DFT-LDA predicts that a neutral P vacancy (next to 3 Ga and 1 P) in GaAlP2 (R3m) (28-atom cell) (remark: doubtful) has a total spin magnetic moment of the cell of 0.001 μB and a largest single-site spin moment (m$_{max}$) of 0.000 μB.
DFT (PBE) gives Al-site Sn (site 2 of 2) in GaAl$_{2}$N$_{3}$ (P3m1, trigonal) (1 in every 8 substituted) (remark: doubtful) a total spin magnetic moment of the cell of 0.428 μB and a largest single-site spin moment (m$_{max}$) of 0.032 μB.
r²SCAN+rVV10 predicts that a neutral missing Zn atom (site 1 of 2) in MgCd$_{2}$Zn$_{3}$O$_{6}$ (C2, monoclinic) (cell size N$_{atoms}$ = 36) has a total spin magnetic moment of the cell of 2 μB and a largest single-site spin moment (m$_{max}$) of 0.289 μB.
DFT (PBE) gives C-site P (site 4 of 6) in TiSiC$_{2}$ (P3m1, trigonal) (1 in every 18 substituted) (remark: doubtful) a total spin magnetic moment of the cell of 0.935 μB.